Calculated properties

| Compound | Space group | Case | Theory | Remark | Result |
|---|---|---|---|---|---|
| clean (100) facet of the cubic polymorph of TaN (distorted structure) | - | O atom (bonded to 2 Ta of the surface) of adsorbed atomic O, at a coverage of 0.65/nm² | r2SCAN on r2SCAN+rVV10 geometries | the thin slab distorts; the surface is metastable, as it has a lower form; a lower magnetic state wasn't used; a bond of the surface opens | ground-state Bader charge of O -1.16 e; Bader charge on core-ionised O, counting the hole's positive charge -0.74 e; Bader electron gain ΔN of the adsorbate in response to core ionization (overestimates the transferred charge) 0.59 |
| wurtzite GaN | - | Li replacing Ga paired with O replacing N, charge -1, atom: O with 3 Ga at 1.94 to 1.95 Å and 1 Li at 2.12 Å, part of the defect | r²SCAN | - | ground-state Bader charge of O -1.33 e |
| amorphous HfO2 with 6.7 OH per nm² | - | O atom (bonded to C; one of 2 alike) of intact adsorbed Co(CO)3(NO), coverage 0.84 per nm² | r2SCAN on r2SCAN+rVV10 geometries | one small patch, and a learned potential made the glass | ground-state Bader charge of O -1.13 e; initial-state O 1s CLS range over like atoms (max − min) 0.15 eV |
| α-cristobalite SiO2 (101) with silanol number α_OH = 4.9 nm⁻² (single silanols) | - | surface O atom (bonded to H and Si, and to Fe of the adsorbate; level with the adsorbate-free surface's top heavy atom) beside the adsorbed product of the step O-Fe(C5H5)* + H2O → O-Fe(OH)* + CpH (earlier: FeCp2 binds at O-H and loses Cp as CpH), at a coverage of 0.61/nm² | r2SCAN on r2SCAN+rVV10 geometries | the product may have lower forms | ground-state Bader charge of O -1.48 e |
| hydroxyl-covered wurtzite-type ZnO(0001) bearing 5.6 bridge-bonded OH groups per square nanometer | - | surface O atom (bonded to H and Zn, and to In of the adsorbate; 0.6 Å above the adsorbate-free surface's top heavy atom) beside the adsorbed product of the step O-In(NMe2)2* + H2O → O-In(NMe2)(OH)* + HNMe2 (earlier: In(NMe2)3 monomer binds at O-H and loses NMe2 as HNMe2), at a coverage of 0.92/nm² | r2SCAN on r2SCAN+rVV10 geometries | the slab has an unscreened polarization field; the product may have lower forms | ground-state Bader charge of O -1.30 e; Bader charge on core-ionised O, counting the hole's positive charge -0.81 e |
| hydroxyl-terminated α-Al2O3(0001) at a bridging OH coverage of 15.3 nm⁻² | - | O atom (in CH3AlClO3; bonded to C and O; accepting an H bond from O) of the adsorbed product of the step O-AlMeCl* + O3 → O-AlCl(OOOMe)* (earlier: AlMe2Cl monomer binds at O-H and loses Me as CH4), at a coverage of 0.73/nm² | r2SCAN on r2SCAN+rVV10 geometries | the product may have lower forms | ground-state Bader charge of O -0.61 e |
| C-type Y2O3 | - | Zr replacing Y paired with the O vacancy, defect charge +1, Y site with CN = 6, host d(Y–O) = 2.25–2.33 Å | r²SCAN | - | 2-atom average of the O net atomic charge (Bader) at 2.2 Å from the defect center -1.46 e; QTAIM charge of a single O atom 2.5 Å away from the defect centre -1.45 e; QTAIM charge of a single O atom 2.7 Å away from the defect centre -1.44 e; 2-atom average of the Y net atomic charge (Bader) at 2.8 Å from the defect center 2.09 e; QTAIM charge of a single O atom 3.1 Å away from the defect centre -1.43 e; QTAIM charge of a single Y atom 3.1 Å away from the defect centre 2.05 e |
| ZrO2(-111) (monoclinic, clean surface) | - | surface O atom (bonded to 2 Zr, and to C of the adsorbate; level with the adsorbate-free surface's top heavy atom) beside intact adsorbed dicobalt hexacarbonyl tert-butylacetylene, at a coverage of 0.75/nm² | r2SCAN on r2SCAN+rVV10 geometries | at best metastable, as a reacted form is lower; less sure, as electrons probably drifted into a level that the hole pulls down | Bader charge on core-ionised O, counting the hole's positive charge -0.79 e |
| hydroxylated hexagonal La2O3(0001) (10.0 OH/nm²) | - | surface O atom (bonded to H and 2 La; accepting an H bond from O; 0.1 Å below the adsorbate-free surface's top heavy atom) beside reacted SiH2I2 (split into H2ISi (on O) and I (on La)), at a coverage of 0.83/nm² | r2SCAN on r2SCAN+rVV10 geometries | one of several forms of this termination; the surface is metastable, as it has a lower form; other products may be lower; a little less sure, as it converged slowly | Bader charge on core-ionised O, counting the hole's positive charge -0.82 e |
| bare (111) surface of cubic bixbyite In2O3 | - | surface O atom (bonded to 3 In, and to Si of the adsorbate; 0.2 Å above the adsorbate-free surface's top heavy atom) beside reacted SiH2I2 (split into H2ISi (on O) and I (on In)), at a coverage of 0.56/nm² | r2SCAN on r2SCAN+rVV10 geometries | other products may be lower | ground-state Bader charge of O -1.51 e; Bader charge on core-ionised O, counting the hole's positive charge -0.91 e |
| pristine Rh(111) | - | O atom (in C5H7O2; bonded to C, and to 2 Rh of the surface) of the adsorbed product of the step Cu(acac)2 → Cu(acac)* + acac*, at a coverage of 1.01/nm² | r2SCAN on r2SCAN+rVV10 geometries | the product may have lower forms | ground-state Bader charge of O -1.02 e; Bader charge on core-ionised O, counting the hole's positive charge -0.71 e; Bader electron gain ΔN of the adsorbate in response to core ionization (overestimates the transferred charge) 0.82 |
| ZrHfO4 | Pc | Ga replacing Hf paired with Ti replacing Hf, -1 charge state, polar o-phase, Hf and Zr ordered on alternate (001) planes | r²SCAN | - | QTAIM charge of a single O atom 3.2 Å away from the defect centre -1.29 e; 2-atom average of the O net atomic charge (Bader) at 3.7 Å from the defect center -1.33 e; 2-atom average of the O net atomic charge (Bader) at 3.9 Å from the defect center -1.33 e; QTAIM charge of a single Hf atom 3.9 Å away from the defect centre 2.66 e; QTAIM charge of a single O atom 4.2 Å away from the defect centre -1.29 e; QTAIM charge of a single Zr atom 5.2 Å away from the defect centre 2.67 e |
| cubic Sc2O3 | Ia-3 | Al replacing Sc paired with interstitial H, charge state +1, at the Sc site with 6 O neighbors at 2.12 Å | r²SCAN | - | QTAIM charge of a single O atom 1.1 Å away from the defect centre -1.48 e; QTAIM charge of a single O atom 1.8 Å away from the defect centre -1.46 e; QTAIM charge of a single O atom 2.1 Å away from the defect centre -1.46 e; QTAIM charge of a single O atom 2.4 Å away from the defect centre -1.46 e; QTAIM charge of a single O atom 2.6 Å away from the defect centre -1.47 e; QTAIM charge of a single Sc atom 2.7 Å away from the defect centre 2.07 e |
| zircon-type HfSiO4 | - | Ti replacing Hf paired with interstitial H, defect charge of +1 | r²SCAN | - | QTAIM charge of a single O atom 1.3 Å away from the defect centre -1.46 e; QTAIM charge of a single O atom 1.8 Å away from the defect centre -1.45 e; QTAIM charge of a single O atom 1.9 Å away from the defect centre -1.45 e; QTAIM charge of a single O atom 2.2 Å away from the defect centre -1.46 e; QTAIM charge of a single O atom 2.5 Å away from the defect centre -1.44 e; QTAIM charge of a single O atom 2.8 Å away from the defect centre -1.42 e |
| beta-Ga2O3 | C2/m | Au replacing Ga, defect charge -2, Ga site with CN = 6, host d(Ga–O) = 1.94–2.07 Å | r²SCAN | - | QTAIM charge of a single O atom 3.2 Å away from the defect centre -1.28 e; 2-atom average of the Ga net atomic charge (Bader) at 3.3 Å from the defect center 2.00 e; QTAIM charge of a single O atom 3.3 Å away from the defect centre -1.29 e |
| clean In0.5Ga0.5As(110) | - | O atom (bonded to C, and to Ga of the surface) of intact adsorbed acetic acid, at a coverage of 0.69/nm² | r2SCAN on r2SCAN+rVV10 geometries | the alloy is an ordered stand-in | ground-state Bader charge of O -1.25 e |
| TiN(001)/m-HfO2(010)/TiN(001) stack | - | O atom (bonded to 1 Si at 1.68 Å and 2 Hf at 2.15 to 2.31 Å; bonded to the added Si; 2.1 Å into the monoclinic HfO2(010) from the electrode's outer plane) at Si on Ti's site (0.5 Å outside the electrode's outer plane) in a stack | r²SCAN | one small model of the interface; the stack has a lower, rebuilt form | ground-state Bader charge of O -1.54 e; change in the atom's electron count on creating its core hole, for bands within about 1 eV of the Fermi level 0.00 |
| rutile TiO2 | - | O vacancy paired with interstitial H, defect charge of +1 | r²SCAN | the H fills the vacancy | QTAIM charge of a single O atom 4.0 Å away from the defect centre -1.16 e |
| MoP | P-6m2 | V_P–O complex, O coordinated by 3 Mo | r²SCAN | - | QTAIM atomic charge q(O) -1.11 e; V_Bader(O) 10.3 Å³ |
| clean InP(110) | - | O atom (bonded to H and C) of intact adsorbed HCOOH, at a coverage of 0.68/nm² | r2SCAN on r2SCAN+rVV10 geometries | - | ground-state Bader charge of O -1.21 e |
| Cl/Si(100)-(2×1) (1 ML, one Cl per dimer atom) | - | O atom (in C4H11O3P; bonded to P, and to Si of the surface) of reacted BuPO3H2 (bonded to the surface, from which Cl came loose), at a coverage of 0.42/nm² | r2SCAN on r2SCAN+rVV10 geometries | other products may be lower | ground-state Bader charge of O -1.61 e; Bader charge on core-ionised O, counting the hole's positive charge -0.94 e; Bader electron gain ΔN of the adsorbate in response to core ionization (overestimates the transferred charge) 0.20 |
| hydroxylated rutile SnO2(110) with terminal OH groups at 4.7 per nm² and bridging OH groups at 4.7 per nm² | - | surface O atom (bonded to H and Sn, and to Al of the adsorbate; donating an H bond to O; 0.1 Å above the adsorbate-free surface's top heavy atom) beside the adsorbed product of the step O-H* + AlMe3 → O-AlMe2* + CH4, at a coverage of 0.78/nm² | r2SCAN on r2SCAN+rVV10 geometries | the product may have lower forms | ground-state Bader charge of O -1.40 e; Bader charge on core-ionised O, counting the hole's positive charge -0.87 e |
| rhombohedral LaAlO3 | R-3c | Hf on Al's site next to Si on Al's site, charge +2, atom: O with 1 Si at 1.78 Å, 1 Hf at 2.06 Å and 4 La at 2.60 to 2.97 Å, 1.8 Å from the defect | r²SCAN | - | ground-state Bader charge of O -1.48 e; defect-induced change in the Bader charge on oxygen 0.07 e |
| OH-terminated amorphous InGaZnO4 (6.9 OH nm⁻²) | - | O atom (in Cl2HOSi; bonded to H and Si; donating an H bond to O) of the adsorbed product of the step O-SiCl3* + H2O → O-SiCl2(OH)* + HCl (earlier: SiCl4 binds at O-H and loses Cl as HCl), at a coverage of 0.86/nm² | r2SCAN on r2SCAN+rVV10 geometries | one small patch, and a learned potential made the glass; the surface is metastable, as it has a lower form; the product may have lower forms | ground-state Bader charge of O -1.49 e; Bader charge on core-ionised O, counting the hole's positive charge -0.84 e; Bader electron gain ΔN of the adsorbate in response to core ionization (overestimates the transferred charge) 0.17 |